Computed values

crystal	symmetry	system	method	remark	result
gas-phase ion-pair formation e⁻ + AlBr3(SMe2) → AlBr2(SMe2)⁺ + Br⁻ + e⁻	-	-	r2SCAN-D4//ωB97X-D3(BJ)	not checked against measurements	0 K thermochemical threshold energy 7.13 eV
a-HfO2 (6.7 OH/nm²)	-	reaction [C4H9S]* + MoO2Cl2 → Cl* + [C4H9S]MoO2Cl at a full inhibitor layer of butanethiol (bound by BuSH + OH* → C4H9S* + H2O; 3.3 per nm²), 1.19 nm² cell	optB88-vdW//r2SCAN+rVV10	not checked against measurements; from a constrained structure, not a true saddle; one patch of a glass that a learned potential made; the constraint may raise the top; the products lie above the transition state	ETS relative to the separated reactants -0.71 eV
vapor-phase conversion of MoBr4 into MoH(SiH3)Br4 via SiH4 oxidative addition	-	-	ωB97X-D3(BJ)	a species has a lower, rearranged form	Hirshfeld atomic charge q(Mo) in the product 0.48 e
product complex of the gas-phase reaction Si(CH3)3(NHSi(CH3)3) + Si(OH)(NH2)3 → Si(CH3)3(OSi(NH2)3) + Si(CH3)3(NH2)	-	singlet; second reactant: a molecular model of a silanol on nitride; surface modeled: silicon nitride	PBE0-D3(BJ)//ωB97X-D3(BJ)	not checked against measurements	enthalpy relative to the separated reactants at 298 K -82.5 kJ mol⁻¹
clean Pt(111)	-	reaction Hf(NMe2)4 → C8H23HfN4* + H* (by C-H scission; Hf(NMe2)4 = tetrakis(dimethylamido)hafnium) at a full inhibitor layer of ethanol (bound by EtOH → C2H5O* + ½ H2; 4.2 per nm²), 1.67 nm² cell	rev-vdW-DF2//r2SCAN+rVV10	not checked against measurements; the reference layer relaxed to a lower form	E(adsorbed products) − E(separated reactants) -0.93 eV
atomic O adsorbed on Si-terminated tetragonal MoSi2(112) precovered with 14.5 O per nm²	-	1.24 nm² cell	rev-vdW-DF2	this method missed its lab check on clean surfaces; the surface itself rearranges; the layer has a lower arrangement that the search missed; may include a further rebuilding of the surface	energy of formation from H2O(g) and H2(g) -0.82 eV; adsorption energy penalty vs. the clean surface (positive = weaker binding) 0.07 eV
a-In–Ga–Zn–O with cation ratio In:Ga:Zn = 1:3:2	-	O atom (bonded to 2 Ga and 1 Zn; 3.72 Å from the defect) at interstitial H (charge -1; as a hydroxyl; nearest metals Zn at 2.4 Å, In at 2.7 Å, Ga at 2.7 Å, Zn at 2.7 Å and In at 2.8 Å)	LAK on r2SCAN geometries	such values missed their lab check; a learned potential made the glass; metals trap two of the electrons, and in HSE06 such forms are almost never as stable as charge +1; includes a lasting rearrangement of the glass	¹⁷O C_Q -2.92 MHz
amorphous Hf2Si2O5N2	-	reaction Hf-N + NH3 → Hf-NH2 + H-N of one molecule with one Hf-N bond, at one 2.38 Å bond picked as typical, with the attacked Hf bonded to 4 O and 2 N, and the leaving N to 2 Si and 2 Hf at angles of 94°, 96° and 141° to the bond	transition-state theory on r2SCAN+rVV10	not checked against measurements; a learned potential made the glass; other bonds change too; the search is unsure in glasses with a metal; the highest of 2 saddles; no tunnelling or back reaction	lg k at 400 °C (rate constant k in s⁻¹, reactant molecule already beside the bond) -0.8; log10 per-bond rate (s⁻¹, equilibrated with 1 bar of gas, 400 °C) -9.7; lg k at 900 °C (rate constant k in s⁻¹, reactant molecule already beside the bond) 5.1; log10 per-bond rate (s⁻¹, equilibrated with 1 bar of gas, 900 °C) -3.4
atomic H adsorbed on Ni-terminated δ-Ni2Si(100) (axes b < a < c) precovered with 1.9 (EtCp) per nm²	-	1.57 nm² cell	rev-vdW-DF2	this method missed its lab check on clean surfaces; the clean surface's cell may differ in width	adsorption energy penalty vs. the clean surface (positive = weaker binding) 0.14 eV
the gas-phase dissociative electron attachment e⁻ + WOF4(AsH3) → WF4(AsH3) + O⁻	-	-	B2GP-PLYP-D3(BJ)//ωB97X-D3(BJ)	not checked against measurements	0 K thermochemical threshold energy 6.05 eV
AlN(10-10) with 1 ML of NH2 on Al and 1 ML of H on N (1 ML = one per top-layer atom of that element)	-	O atom (in C4H10AlO; bonded to C and Al; accepting 2 H bonds from N) of the adsorbed product of the step N-H* + AlMe2(OiPr) → N-AlMe(OiPr)* + CH4, coverage 1.08 per nm²	PBEsol ΔSCF on r2SCAN+rVV10 geometries	not checked against measurements; the product may have lower forms	O 1s core-level shift (CLS) referenced to the O with bonded neighbors C and Al in the free Me2Al(OiPr) molecule -1.54 eV
monoclinic ZrO2(-111), hydroxylated (4.5 bridging OH per nm²)	-	inhibitor layer of bis(dimethylamino)dimethylsilane (bound by SiMe2(NMe2)2 + H* → SiC4H12N* + C2H7N), 1.33 nm² cell	optB88-vdW//r2SCAN+rVV10	r2SCAN+rVV10 missed its lab check on layers' densities and losses	saturation coverage, until sites run out or further molecules gain over 0.5 eV less than the first 2.3 molecules per nm²
the reaction MoO2Cl2(g) + 3 H2(g) → Mo(s) + 2 HCl(g) + 2 H2O(g)	-	-	RPBE//rev-vdW-DF2	this method missed its lab check, putting depositions too far uphill	reaction energy (electronic) 0.74 eV; ΔG_rxn (200 °C, each gas at 1 bar) 0.96 eV; ΔG_rxn (300 °C, each gas at 1 bar) 0.93 eV; ΔG_rxn (400 °C, each gas at 1 bar) 0.90 eV
amorphous Si3N4 with 4.3 F and 4.3 NH per nm²	-	band of the N-H stretch of hydrogen-bonded NH bonded to two Si (one mode per cell), 1.2 nm² cell	r2SCAN+rVV10	not checked against measurements; one small patch, and a learned potential made the glass	IR intensity per cell with the field normal to the surface 11 km/mol
bare GaN(10-10)	-	etch step (*Cl)2(*N)GaCl → the surface without it + GaCl3(g) (GaCl3 leaving; once the site has reacted with 3 Cl2), 0.99 nm² cell	RPBE//r2SCAN+rVV10	not checked against measurements; it's only for a move to another site; the saddle may be that of another motion	Ea 0.61 eV; energy barrier for the reverse reaction, starting from an intermediate 1.65 eV; overall Ea (max. rise from any state to a later one, incl. desorption) 1.41 eV
β-Ga2O3	C2/m	C on O's site next to interstitial Ga, charge +3, on the Ga site with 4 O at 1.84 to 1.87 Å and the O site with 3 Ga at 1.84 to 1.94 Å	r2SCAN	-	net atomic charge from Bader analysis for one Ga atom 3.9 Å from the center of the defect 1.92 e; net atomic charge from Bader analysis for one O atom 4.4 Å from the center of the defect -1.30 e
a-SiO2 (4.1 OH/nm²)	-	reaction C6H4N3* + H* → benzotriazole at a full inhibitor layer of benzotriazole (bound by benzotriazole + OH* → C6H4N3* + H2O; 2.1 per nm²), 1.45 nm² cell	HSE06-D3(BJ)//r2SCAN+rVV10	r2SCAN+rVV10 missed its lab check on layers' densities and losses; one patch of a glass that a learned potential made; the slab has a lower form	ΔE_rxn (adsorbed products) 1.94 eV; reaction energy after desorption of the gaseous product 2.94 eV; desorption energy E_des of the gas-phase product 1.00 eV
non-crystalline Ga-Zn oxide of metal composition Ga:Zn = 2:1	-	O vacancy holding one H (charge 0; with one electron trapped on metals)	LAK on r2SCAN geometries	not checked against measurements; a learned potential made the glass; such forms are almost never the stable ones; some sites may ionize in a larger cell	total In, Ga and H hyperfine broadening of the ESR signal (1σ), average of 14 sites 91.9 mT; rms width of the whole ESR spectrum from In, Ga and H hyperfine splittings (smallest of 14 sites) 42.3 mT; σ of the entire EPR pattern (In, Ga and H hfs), max of 14 sites 156.1 mT; 1σ scatter over 14 sites in the square root of the second central moment of the full ESR spectrum from In, Ga and H hyperfine splittings 36.4 mT
gas-phase reaction SnCl4 + CH3OH → Sn(CH3O)Cl3 + HCl	-	-	transition-state theory with Eckart tunneling on ωB97M-V//ωB97X-D3(BJ)	this method missed its lab check on rates	log10 of the reaction efficiency k/k_coll at 100 °C in the high-pressure limit -11.3; log10 of the reaction efficiency k/k_coll at 200 °C in the high-pressure limit -9.9; log10 of the reaction efficiency k/k_coll at 300 °C in the high-pressure limit -8.9; log10 of the reaction efficiency k/k_coll at 400 °C in the high-pressure limit -8.2
amorphous Al2O3 with 7.2 OH per nm²	-	reaction O-H* + AlMe2(OiPr) → O-AlMe2* + iPrOH (AlMe2(OiPr) = isopropoxodimethylaluminium) at a full inhibitor layer of aniline (bound by aniline + OH* → C6H6N* + H2O; 4.5 per nm²), less one molecule per cell,, 1.11 nm² cell, gas at 10 Pa	transition-state theory on HSE06-D3(BJ)//r2SCAN+rVV10	not checked against measurements; an unconfirmed saddle; one patch of a glass that a learned potential made; the slab has a lower form; with estimated vibrations	log10[k(250 °C)/s⁻¹] for the adsorbed precursor state reacting 4.6
polar orthorhombic (Pca21) ZrO2 with Sc on 6.25% of the cation sites and compensating vacancies on 1.56% of the O sites	-	(111) film at -2% biaxial strain, one quasi-random Zr30Sc2O63 cell, uniform polarization reversal with oxygen crossing the cation planes, through Pbcm	r2SCAN+rVV10	not checked against measurements	ferroelectric switching barrier 120.3 meV per formula unit; reaction energy of polarization switching, E_final − E_initial, without dopant rearrangement 6.4 meV per formula unit; Ps = ΔP/2 along the c axis 65.4 μC cm⁻²; out-of-plane Ps 39.0 μC cm⁻²
acid hydrolysis of the Zr–N bond by aqueous H3O⁺ in the Zr(OH)3-NHZr(OH)3 cluster model of an oxidized zirconium nitride surface	-	3 further explicit waters, etchant at 1 mol/L, hydrolysis	ωB97M-V/SMD//B3LYP-D4	this method missed its lab check; rough, as its top isn't a saddle; the metal has fewer neighbors than in many solids, so may react far more easily than its film; the metal may hold too few waters; ωB97M-V's barriers on metals are below measured ones; forms with a further bridge, which can be much lower, were left out	electronic part (gas phase) of the Gibbs activation barrier at 25 °C 68.8 kJ mol⁻¹; implicit-solvent correction to the activation free energy at 25 °C -3.3 kJ mol⁻¹; zero-point component ΔE_ZPE of the Gibbs activation energy at 25 °C -10.5 kJ mol⁻¹; thermal enthalpy term in the activation free energy at 25 °C 0.3 kJ mol⁻¹; entropic contribution (−TΔS‡) to the Gibbs free energy of activation at 25 °C -0.8 kJ mol⁻¹
Si(001)(2×1)-H	-	band of the Ge-H stretch of GeH2 bonded to two Si (the higher in wavenumber of 2 such; one mode per cell) at the reacting site before the step H* + H* → H2(g) (with both atoms from the first of two neighbouring top atoms that aren't dimerised (SiH-H and GeH-H); each site atom also has an outer H), 2.4 nm² cell	PBEsol	not checked against measurements	IR intensity per cell with the field normal to the surface 9.3 km/mol
gas-phase reaction MoF6 + Si(OH)(NH2)3 → Mo(OSi(NH2)3)F5 + HF	-	second reactant: a molecular model of a silanol on nitride; surface modeled: silicon nitride	ωB97M-V//ωB97X-D3(BJ)	-	Eckart-barrier tunneling enhancement factor at the highest saddle point at 100 °C 1.2; Eckart-barrier tunneling enhancement factor at the highest saddle point at 200 °C 1.1; Eckart-barrier tunneling enhancement factor at the highest saddle point at 300 °C 1.1; Eckart-barrier tunneling enhancement factor at the highest saddle point at 400 °C 1.1
reaction cyclo[C(CHCH)CHCHCHCH]* → cyclo[C(CHC)CHCHCHCH]* + H* on Al-terminated RuAl(100)	-	-	rev-vdW-DF2	this method missed its lab check	forward activation barrier from the adsorbed reactant 1.01 eV
clean W(110)	-	reaction [C4H10O3P]H* + Hf(NMe2)4 → [C4H10O3P]Hf(NMe2)3* + HNMe2 (Hf(NMe2)4 = tetrakis(dimethylamido)hafnium) at a full inhibitor layer of butylphosphonic acid (bound by BuPO3H2 → PC4H10O3* + ½ H2; 5.4 per nm²), less one molecule per cell,, 1.48 nm² cell, gas at 10 Pa	transition-state theory on r2SCAN+rVV10	not checked against measurements; a chelated product may be lower; a product has no bond to the surface, and might desorb; the reference layer relaxed to a lower form; with estimated vibrations	log10(k_−1/s⁻¹) for the reverse step at 250 °C 10.1
[SnCl4(OH)2]²⁻ dianion in the aqueous phase	-	octahedral, singlet	ωB97M-V/SMD//B3LYP-D4 with no outer waters	-	intrinsic atomic orbital partial charge on tin 1.51 e; mean q_IAO per Cl ligand -0.59 e; mean partial charge per coordinated hydroxide in the intrinsic atomic orbital basis -0.58 e; IAO partial charge of the most positively charged hydrogen atom 0.379 e
GeH4/hydroxylated anatase TiO2(001), terminal OH density 4.7 nm⁻²	-	coverage 0.78 per nm², intact	rev-vdW-DF2//r2SCAN+rVV10	not checked against measurements; the real surface's reconstruction is left out	ΔE_ads (negative means binding) -0.21 eV
tetragonal ScNi4As2	P4_2/mnm	r2SCAN structure	r2SCAN	-	a-axis ρ₀λ figure of merit in the constant-mean-free-path approximation 24.1 ×10⁻¹⁶ Ω m²; ρ₀λ product along c (constant mean free path approximation) 10.5 ×10⁻¹⁶ Ω m²; ρλ (constant λ, from direction-averaged σ) 16.9 ×10⁻¹⁶ Ω m²
a-SiC:H with 42 at.% H (modeled as Si40C44H60)	-	one triplet O2 molecule, at one cell's lowest site, centred 2.24 Å from the nearest atom of the undisturbed glass, closest contact O to H 2.32 Å	rev-vdW-DF2 on r2SCAN+rVV10 geometries	not checked against measurements; the glass is a bond-switching model; the search can miss sites where the gas takes an electron or reacts	incorporation energy E_inc (free-gas reference, negative means bound) -0.12 eV
atomic O adsorbed on Ir(111) precovered with 5.8 CH per nm²	-	1.03 nm² cell	optB88-vdW//rev-vdW-DF2	the same calculation in rev-vdW-DF2 missed its lab check on clean surfaces	energy of formation from H2O(g) and H2(g) 0.92 eV; adsorption energy penalty vs. the clean surface (positive = weaker binding) 0.52 eV
low-density non-crystalline InGaZnO4 (mass density 5.24 g/cm³)	-	O atom (bonded to 1 In, 1 Ga and 1 Zn; 3.60 Å from the defect) at interstitial H (charge +1; as a hydroxyl; nearest metals Zn at 2.4 Å, In at 2.6 Å, In at 2.9 Å, In at 3.1 Å and Ga at 3.2 Å)	r2SCAN	such values missed their lab check; a learned potential made the glass	¹⁷O C_Q 5.01 MHz; electric-field-gradient (EFG) asymmetry η 0.43